Simulation summary

compound & symmetry & method & result \\
\hline
FeMn$_{2}$Ge$_{5}$ & P$\bar{4}$n2, #118 & r2SCAN & mean Mn Bader volume 11.4 Å3; mean Fe Bader volume 11.7 Å3; mean Ge Bader volume 16.3 Å3 \\
Ga$_{3}$In$_{9}$Bi$_{4}$S$_{24}$ & Pm, #6 & r2SCAN+rVV10 & mean Bi Bader volume 22.4 Å3; mean In Bader volume 15.4 Å3; mean Ga Bader volume 13.0 Å3; mean S Bader volume 27.6 Å3 \\
Cu6Ga & R-3 & r2SCAN & mean Cu Bader volume 11.8 Å3; mean Ga Bader volume 12.9 Å3 \\
Sr$_{3}$Ge$_{2}$As$_{4}$ & P2$_{1}$/c, #14 & r2SCAN+rVV10 & mean Sr Bader volume 20.1 Å3; mean Ge Bader volume 19.1 Å3; mean As Bader volume 36.5 Å3 \\
FeAgAl2 & P4/mmm & r2SCAN & mean Fe Bader volume 19.7 Å3; mean Ag Bader volume 20.5 Å3; mean Al Bader volume 7.9 Å3 \\
Mo$_{4}$O$_{11}$ & Cc, #9 & r2SCAN+U & mean Mo Bader volume 9.9 Å3; mean O Bader volume 15.9 Å3 \\
Pb$_{3}$YbCa$_{2}$Li$_{3}$ & P$\bar{6}$m2, #187 & r2SCAN & mean Li Bader volume 4.1 Å3; mean Ca Bader volume 16.3 Å3; mean Yb Bader volume 20.2 Å3; mean Pb Bader volume 54.7 Å3 \\
C9H21AuBr5P & Cc & r2SCAN+rVV10 & mean Au Bader volume 22.8 Å3; mean C Bader volume 9.5 Å3; mean P Bader volume 9.5 Å3; mean H Bader volume 6.5 Å3; mean Br Bader volume 35.1 Å3 \\
SnAuAg$_{6}$ & P$\bar{6}$m2, #187 & r2SCAN & mean Ag Bader volume 17.3 Å3; mean Au Bader volume 20.6 Å3; mean Sn Bader volume 19.9 Å3 \\
Zn$_{2}$PdY & Cmcm, #63 & r2SCAN & mean Y Bader volume 15.8 Å3; mean Pd Bader volume 22.2 Å3; mean Zn Bader volume 17.3 Å3 \\
C$_{6}$H$_{10}$Cl$_{4}$CuN$_{8}$ & P2$_{1}$/c, #14 & r2SCAN+rVV10 & mean Cu Bader volume 10.8 Å3; mean C Bader volume 7.9 Å3; mean N Bader volume 12.0 Å3; mean H Bader volume 5.3 Å3; mean Cl Bader volume 28.2 Å3 \\
ZnRu$_{2}$MgY$_{4}$ & R$\bar{3}$m, #166 & r2SCAN & mean Y Bader volume 16.6 Å3; mean Mg Bader volume 9.8 Å3; mean Ru Bader volume 36.7 Å3; mean Zn Bader volume 23.1 Å3 \\